DFT results

| Compound | Space group | System | Theory | Remark | Result |
|---|---|---|---|---|---|
| Mg,Nb-codoped polar orthorhombic HfO2 (Pca2₁) with 3.12% Mg and 6.25% Nb on the cation sites | - | unstressed, one Hf29Nb2MgO64 SQS, +P to −P along the lowest unconstrained path located, 32 f.u. switched | HSE06 on r2SCAN+rVV10 geometries | not checked against measurements | ferroelectric switching energy barrier 64.3 meV per formula unit |
| solution-phase equilibrium C4H6O5 + [Zr(OH)2(H2O)6]²⁺ ⇌ [Zr(C4H4O5)(H2O)5]²⁺ + 3 H2O (solvent: water) | - | ligand, in any protonation state: L-malate | ωB97M-V/SMD//B3LYP-D4 with no outer waters | not checked against measurements, and ωB97M-V/SMD's mean absolute error on binding constants is 9.3 log units | base-10 logarithm of the equilibrium constant at 25 °C 7.4; standard Gibbs free energy of reaction at 25 °C -42.1 kJ mol⁻¹ |
| reaction Hf(CpH)(NH2)Cl2* → Hf(CpH)Cl2* + NH2* on Hf/N-terminated HfN(100) | - | - | rev-vdW-DF2 | this method puts whole depositions too far uphill | reaction energy with each species adsorbed separately 0.52 eV |
| baddeleyite (ZrO2) | - | Mg–N defect pair (Mg_Zr–N_O), C1-symmetric defect at the 3-fold O site, q = 0 | HSE06 at r2SCAN's lattice | - | N–O bond length at the defect 1.357 Å |
| a-Ga-Zn-O (cation ratio Ga:Zn = 2:1) | - | O atom (bonded to 3 Ga and 1 Zn; to 2 Ga and 1 Zn without the defect; 3.51 Å from the defect) at an O vacancy (charge +2; the missing O was bonded to 2 Ga and 1 Zn; nearest metals Zn at 2.2 Å, Ga at 2.9 Å, Ga at 3.4 Å, Ga at 3.4 Å and Zn at 3.4 Å) | DFT-r2SCAN | not checked against measurements; a learned potential made the glass; includes a lasting rearrangement of the glass; without the cell's charged background, about 0.2 eV higher per unit of positive charge; with the core hole its sign may differ | initial-state oxygen 1s core-electron binding energy minus its mean value in the film without defects 0.14 eV; O 1s binding energy shift in the initial-state approximation, relative to the same atom without the defect 0.07 eV |
| Si(111)–SiO2 interface | - | O atom (bonded to 2 Si at 1.59 to 1.78 Å with an angle of 120°; 2.3 Å from the defect's centre; 5.8 Å into the amorphous SiO2 from the other interface) at interstitial H (charge -1; 6.0 Å into the amorphous SiO2 from the interface) in a stack | HSE06 ΔSCF | atoms' shifts narrowly missed their lab check; one small model of the interface | O 1s binding energy shift with respect to the same atom without the defect -2.57 eV |
| ferroelectric LiTaO3 | - | Mn at the Ta position (Mn_Ta) | DFT-HSE06 | a less sure level; this method missed its lab check on levels | full width at half maximum of the emission band at 300 K for hole capture at charge -2 0.78 eV |
| GaN | - | Be–F defect pair (Be_Ga–F_i), charge 0, C1 symmetry, local vibrational mode: the 2nd highest of 5 | HSE06 at r2SCAN's lattice | may lie within the host's longitudinal optical band | harmonic wavenumber 770 cm-1 |
| uncovered (111) face of rhodium | - | Cl atom (bonded to Si, and to Rh of the surface; one of 2 alike) of intact adsorbed SiMeCl3, coverage = 1.01/nm2 | r2SCAN ΔSCF on r2SCAN+rVV10 geometries | its lab check passed, but had no case like this; at best metastable, as a reacted form is lower | Cl 2p3/2 core-level binding energy relative to EF (calibrated against one experimental peak) 200.24 eV |
| the third intermediate in the aqueous cleavage of the Si-N bond of SiF-NH at a corner of the cage Si4(NH)6, whose other corners bear H (a cluster model of silicon nitride) by F⁻ | - | 3 further explicit waters, etchant at 1 mol/L, associative path; at this point: adduct | ωB97M-V/SMD//B3LYP-D4 | - | WBI of the Si–N bond to the leaving group 0.41; net atomic charge of the silicon centre from intrinsic atomic orbitals 1.85 e; partial charge on the leaving nitrogen from intrinsic atomic orbital analysis -0.98 e |
| hexagonal Ti | P6_3/mmc, No. 194 | Be substituting for Ti at the I2 intrinsic stacking fault on (0001) | RPBE on r2SCAN geometries | not checked against measurements | segregation energy at the site closest to the fault plane (negative = bound) -0.080 eV; minimum segregation energy among sites near the fault, negative if attractive -0.086 eV |
| the gas-phase ligand exchange Ni(acac)2 + Al(CH3)3 → Ni(acac)(CH3) + Al(acac)(CH3)2 | - | acac: acetylacetonate | ωB97M-V//ωB97X-D3(BJ) | - | Eckart tunnelling factor κ at 100 °C for the highest TS 1; Eckart tunnelling factor κ at 200 °C for the highest TS 1; Eckart tunnelling factor κ at 300 °C for the highest TS 1; Eckart tunnelling factor κ at 400 °C for the highest TS 1 |
| β-Ga2O3 | - | Be–vacancy defect pair (Be_Ga–V_O), charge 0, spin 1/2, on the Ga site with 4 O at a mean 1.84 Å and the O site with 3 Ga at a mean 1.91 Å, about Cs symmetry, nucleus: Ga with 4 O at 1.83 to 1.88 Å, 3.42 Å from the atom with the most spin | DFT-HSE06 | this charge is never the stable one; the isotropic part lacks core polarization | gallium-69 contact hyperfine constant 146 MHz; b(⁶⁹Ga) (axial hf term, A∥ = a + 2b) 4.35 MHz |
| cubic TiN | Fm-3m, No. 225 | (7 11 9)-oriented surface, vicinal of N-terminated (111), unreconstructed, edge termination lowest in energy in PBEsol at mid chemical potentials, least-coordinated N with 3-fold coordination, N-deficient by 1 atom per period relative to bulk and terraces | LDA on rescaled PBEsol geometries | not checked against measurements | γ_surf (chemical potentials midway between the pure elements' limits) 3.68 J/m^2 |
| monoclinic HfO2 | - | Al–Sc defect pair (Al_Hf–Sc_Hf), charge -1, spin 1/2, about C1 symmetry, nucleus: Hf with 7 O at 2.07 to 2.22 Å, 3.14 Å from the atom with the most spin | DFT-HSE06 | this charge is never the stable one; the isotropic part lacks core polarization | ¹⁷⁷Hf principal hyperfine coupling constant (smallest in magnitude) -6.97 MHz; intermediate-magnitude principal value of the ¹⁷⁷Hf hyperfine tensor -7.19 MHz; ¹⁷⁷Hf HFC principal value Aii (greatest in magnitude) -7.98 MHz |
| Si(111), with one OH on each top Si atom | - | reaction O-H* + Ti(NMe2)4 → O-Ti(NMe2)3* + HNMe2 (first ligand exchange), cell area 1.15 nm² | r2SCAN+rVV10 | - | Δμ⊥ per cell after the step vs. the surface before it (positive outward, any gas product removed) 0.23 e Å |
| interstitial F in amorphous InGaZnO4 of low density (5.24 g/cm³) | - | at a site where it rests at charge -1 as a fluoride ion, with F bonded to In at 2.16 Å, In at 2.18 Å, Fermi level at the conduction band minimum, against ½F2 | DFT-HSE06 | a learned potential made the glass; not checked against measurements; one site in one model | ΔEf (charge -1) -3.34 eV |
| clean Si0.5Ge0.5(100) with the p(2×2) buckled-dimer reconstruction | - | one impact of a neutral 50 eV Ar atom, incident at 30° from the normal, on a line that passes 1.60 Å from Ge 1.5 Å below the top and 0.75 Å from Ge 2.9 Å below the top, slab at 0 K, depths below the host's highest atom, negative above it | r2SCAN molecular dynamics | one trajectory, not a mean | E_kin of the slab at 26.8 fs 1.39 eV; E_kin of the slab at 31.3 fs 7.52 eV; E_kin of the slab at 49 fs 24.31 eV; E_kin of the slab at 72 fs 22.14 eV; E_kin of the slab at 103.2 fs 10.00 eV; E_kin of the slab at 125.8 fs 5.96 eV |
| substitutional N on the O site near the interface of Al2O3 on GaN(0001) | - | 1.1 Å into the amorphous Al2O3 from interface 1, the Ga face, (0001), of GaN against Al2O3, at a site bonded to 2 Al + 1 Ga, Fermi level at the VBM of GaN, against N2 molecules and O2 molecules | DFT-HSE06 | one site in one model; includes a wider rearrangement of the stack; its depth differs with its charge; not checked against measurements | ΔEf, charge state +2 4.19 eV; ΔEf, charge state +1 5.14 eV |
| O vacancy with 2 N in place of 2 O beside it near the interface of orthorhombic Hf0.5Zr0.5O2(100) on amorphous Al2O3 | - | 0.0 Å into the a-Al2O3 from interface 1 | TASK | one site in one model; a metastable level in HSE06; involves a charge at which two N have bonded as N2 or its anion; includes a wider rearrangement of the stack; the same calculation in HSE06 missed its lab check | ε(+5/+4) above the valence band of orthorhombic-phase Hf0.5Zr0.5O2 1.42 eV; ε(+4/+3) above the valence band of orthorhombic-phase Hf0.5Zr0.5O2 2.12 eV; ε(+3/+2) above the valence band of orthorhombic-phase Hf0.5Zr0.5O2 1.30 eV; ε(+2/+1) above the valence band of orthorhombic-phase Hf0.5Zr0.5O2 3.23 eV |
| substrate-free Hf0.5Zr0.5O2 film with a thickness of 6 cation layers, cut parallel to the (001) plane of the polar Pca21 crystal | - | polar axis c, Hf and Zr in alternate planes, 1×2 cell, with 2 × (OH⁻ added on the positive face and H⁺ added on the negative face), doped with 1 N for O and 1 F for O per 53 Å² cell, dopants in the middle layers | LDA on r2SCAN+rVV10 geometries | not checked against measurements; sensitive to the arrangement of H; its sign can depend on which middle layer the dopants took | change in vacuum-level discontinuity on dopant incorporation (surface with positive polarization charge minus surface with negative polarization charge) -0.22 eV |
| cubic diamond (C) | - | Mg–C defect pair (Mg_C–C_i), charge -1, spin 1/2, about Cs symmetry, nucleus: C with 4 C at 1.50 to 1.56 Å, 2.17 Å from the atom with the most spin, mean of 2 alike | r2SCAN on HSE06 geometries | in a test radical the isotropic part was over 25% off the all-electron value | isotropic ¹³C hyperfine coupling constant 46.8 MHz; b(¹³C) (where A∥ = a + 2b) 4.15 MHz |
| fragmentation of surface-bound SiH3N(CH3)2 into N(CH3)2 and SiH3 adsorbates on Si-terminated TaSi2(10-12) after preadsorption of 17.7 × 10¹⁴ Ta atoms/cm² | - | supercell area of 1.53 nm² | RPBE//rev-vdW-DF2 | an adsorbed state may be short-lived; it may split as it lands; the layer has a lower arrangement that the search missed; further bonds break past the saddle | energy barrier for the surface reaction from the adsorbed initial state 0.25 eV |
| a-In-Zn-O (cation ratio In:Zn = 1:1) | - | In atom (bonded to 5 O at 2.06 to 2.19 Å), undefected host, quenched structure no. 7 | HSE06 on r2SCAN geometries | such values missed their lab check, which had only other elements; a learned potential made the glass; the sign means little, as η is near 1 | ¹¹⁵In quadrupolar coupling constant C_Q -81 MHz |
| AlN | - | Mo at the Al position (Mo_Al), charge 0, spin 1/2, about Cs symmetry, nucleus: Al with 4 N at 1.86 to 1.90 Å, 3.23 Å from the atom with the most spin, mean of 2 alike | PBEsol on HSE06 geometries | the ground state is unsure | e²qQ/h of ²⁷Al -1.73 MHz; spin-up minus spin-down electron count in the atom's Voronoi cell 0.003 electrons |
| trigonal W2C | P-31m, No. 162 | diffusion of interstitial F, (001) in-plane, fastest direction overall, F2 gas at 1 bar, extrapolated from infinite dilution assuming no compound forms | RPBE + harmonic transition-state theory on rescaled r2SCAN geometries and vibrations | not checked against measurements; reaching this path from the most stable site may cost more | common logarithm of the permeability coefficient in atoms per metre per second at 100 °C -6.4; common logarithm of the permeability coefficient in atoms per metre per second at 400 °C 4.5; common logarithm of the permeability coefficient in atoms per metre per second at 800 °C 9.6 |
| a-HfO2/a-In3GaZn2O8 stack | - | Zn atom (bonded to 4 O at 1.96 to 2.08 Å; 2.0 Å from the defect's centre; 0.1 Å into the amorphous In3GaZn2O8 from the interface) at an O vacancy (charge +2; 0.4 Å into the amorphous HfO2 from the interface) in a stack | DFT-HSE06 | one small model of the interface; includes a wider rearrangement of the stack; atoms move off their sites | ground-state IAO charge of Zn 1.52 e |
| one Se atom on free-standing monolayer h-BN with a four-atom hole (one N and its three neighbours) | - | - | RPBE-D3(0) on r2SCAN+rVV10 geometries | r2SCAN+rVV10 missed the one such barrier measured; bonds of the sheet break open; the top is no saddle, but the path's highest minimum; only between two bound sites, not for getting free; leaving the opening costs more; partly strain, at r2SCAN+rVV10's lattice constant | through-sheet diffusion barrier measured from the landing position 0.00 eV; permeation barrier from the most stable adsorption site 0.09 eV |
| step in which adsorbed Ru(C2H5)Cl(CO)3 and adsorbed H react to give adsorbed RuCl(CO)3 and adsorbed C2H6 on Al/Ru-terminated RuAl(110) | - | - | rev-vdW-DF2 | this method puts whole depositions too far uphill; a ligand is bound by another atom than usual | reaction energy with each species adsorbed separately -0.02 eV |
| tin-doped HfO2 in the polar Pca2_1 phase, Sn on 6.25% of cation sites | - | film constrained in plane to the (001) net of the polar phase, biaxially strained by +2%, own lowest-energy orientation, alloy modeled by one Hf30Sn2O64 SQS | DFT-PBEsol | not checked against measurements | energy above the polar Pca2_1 film -12.7 meV per formula unit |
| the reaction AlH3(N(CH3)3)* → AlH2(N(CH3)3)* + H* on Al/Rh-terminated RhAl(110) precovered with 11.9 F per nm² | - | 1.01 nm² cell | r2SCAN+rVV10//rev-vdW-DF2 | the same calculation in rev-vdW-DF2 missed its lab check on clean surfaces' barriers; the layer has a lower arrangement that the search missed; the saddle has no imaginary mode on a rigid slab; the surface itself rearranges; counts from the reactant's rearranged layer; may include a further rebuilding of the surface; any barrier to entering the layer is left out; the saddle is mainly another motion than the bond's breaking | TS energy vs. gas-phase reactant -4.66 eV |
| orthorhombic MoN | Pnma, No. 62 | bromine trapped by the molybdenum vacancy, Br in a Mo vacancy surrounded by 5 Mo and 6 N, N host atoms displaced from ideal sites, vacancy creation included, Br supplied from Br2 gas, removed Mo to pure Mo | r2SCAN+rVV10 on rescaled r2SCAN geometries | not checked against measurements; the defect's cell may have distorted, which slightly raises its energy; the small cell strains the trapped impurity, raising its energy | dissolution energy neglecting zero-point vibrations 6.50 eV; energy of solution corrected for zero-point vibrations using r2SCAN frequencies 6.53 eV |